Calculated properties

crystal, system, theory, remark, molecular adsorption energy (negative if bound) [eV]
bare W(110), "Mo(CO)6 adsorbed on a full inhibitor layer of 1,2,4-triazole (bound by triazole → C2H3N3*; 2.7 per nm²), 1.48 nm² cell", optB88-vdW//r2SCAN+rVV10, not checked against measurements, -0.85